DFT results

Cu2CdGeTe2S2 in C2, no. 5 | r2SCAN | computed minimum direct band gap 0.41 eV | computed Eg^SOC 0.36 eV
Bi2(SeO4)(TeO3)2 in C2/c, no. 15 | r2SCAN | computed minimum direct band gap 4.03 eV | computed Eg^SOC 3.69 eV
BiRuO5 in P1, no. 1 | r²SCAN+rVV10 | computed minimum direct band gap 0.46 eV | computed Eg^SOC 0.24 eV
Ba4Bi2O9 in P-1, no. 2 | r2SCAN | computed minimum direct band gap 1.36 eV | computed Eg^SOC 1.39 eV
NASICON-type SrTi4(PO4)6 | r2SCAN | computed minimum direct band gap 3.39 eV
Be4Te3Se in P-4m2 | r2SCAN | computed minimum direct band gap 2.31 eV | computed Eg^SOC 2.03 eV
YGaTeO6 in P-31c, no. 163 | r2SCAN | computed minimum direct band gap 4.22 eV | computed Eg^SOC 4.18 eV
Ba2Mg2As3 in C2/m, no. 12 | r²SCAN+rVV10 | computed minimum direct band gap 0.64 eV